Q: What does hybrid DFT (HSE06) give for an AgCl(100) slab (P4₂/mnm, No. 136) (t_film = 14.1 Å)?
A: The ionization potential is 6.84 eV.
In the lab, AgCl (Fm-3m) shows an ionisation energy of 6 eV (photoemission threshold).

Q: What does TASK give for the (010) surface of MgCd3SSe3 (Cm) (8.5 Å film)?
A: The ionization potential is 6.32 eV.

Q: What does rVV10 give for a 2D sheet of HgTeCl (P-1, No. 2) (thickness 1 layer)?
A: The ionization potential is 5.49 eV.

Q: What does hybrid DFT (HSE06) give for the (11-20) surface of CaTlSbCl6 (P312) (3.5 Å film)?
A: The ionization potential is 7.21 eV.

Task: estimate the rev-vdW-DF2 result for a sheet of Ge2SeTe (Pmc21) (2 layers) (remark: doubtful).
Answer: ionization potential 4.42 eV

Q: What does vdW-DF give for a CsAlH₂(100) slab (Cmcm, No. 63) (t_film = 5.9 Å)?
A: The ionization potential is 1.51 eV.

Task: estimate the r²SCAN+rVV10 result for a Tl₂MnCl₂Br₄(101) slab (I4/mmm, No. 139) (t_film = 11.4 Å).
Answer: ionization potential 6.83 eV

Q: What does DFT (r2SCAN) give for a t-HfO₂(100) slab (t_film = 8.9 Å) (remark: doubtful: the cell's symmetry or starting geometry may have kept it from a lower structure)?
A: The ionization potential is 5.29 eV.

Q: What does DFT (PBEsol) give for a CuBiSF₂(110) slab (Cmcm, No. 63) (t_film = 14.7 Å)?
A: The ionization potential is 5.54 eV.

Q: What does DFT (r2SCAN) give for an In₃Al₂N₂P₃(100) slab (Imm2, No. 44) (t_film = 3.8 Å)?
A: The ionization potential is 5.28 eV.

Q: What does vdW-DF-cx give for the (100) surface of Hg3STe2 (Cmc21) (20.0 Å film)?
A: The ionization potential is 5.06 eV.

Q: What does TASK give for a sheet of GeSb2Te4 (Pbam) (2 layers)?
A: The ionization potential is 4.15 eV.

Q: What does DFT (r2SCAN) give for an IrIn₂O₆(001) slab (P4₂/mnm, No. 136) (t_film = 9.8 Å)?
A: The ionization potential is 4.70 eV.

Task: estimate the hybrid DFT (HSE06) result for a RaZnPF(101) slab (P4/nmm, No. 129) (t_film = 7.6 Å).
Answer: ionization potential 4.45 eV

Q: What does DFT (LDA) give for the (100) surface of Mg3SSe2 (Immm) (5.7 Å film)?
A: The ionization potential is 4.83 eV.

Q: What does hybrid DFT (HSE06) give for a MgY₂F₈(010) slab (C2/m, No. 12) (t_film = 10.5 Å)?
A: The ionization potential is 9.89 eV.